Calculated properties

Si(CH₃)₂(ads) → SiCH₃(ads) + CH₃(ads) on Mo(110)
functional: harmonic transition-state theory on optB88-vdW//rev-vdW-DF2
remark: the same calculation in rev-vdW-DF2 missed its lab check on barriers
lg(k_fwd/s⁻¹) at 200 °C: 10.2
lg(k_fwd/s⁻¹) at 300 °C: 10.6
lg(k_fwd/s⁻¹) at 400 °C: 10.9
log10 of the reverse rate coefficient in s⁻¹ per surface site at 300 °C, for unit coverages of the reacting species: 3.0

the reaction cyclo[C(C(CH)(CH3))CHCHC(CH2)CHCH]* → cyclo[C(C(C)(CH3))CHCHC(CH2)CHCH]* + H* on Ru(0001)
functional: harmonic transition-state theory on r2SCAN+rVV10//rev-vdW-DF2
remark: the same calculation in rev-vdW-DF2 missed its lab check on barriers
lg(k_fwd/s⁻¹) at 200 °C: 10.9
lg(k_fwd/s⁻¹) at 300 °C: 11.3
lg(k_fwd/s⁻¹) at 400 °C: 11.6
log10 of the reverse rate coefficient in s⁻¹ per surface site at 300 °C, for unit coverages of the reacting species: 7.5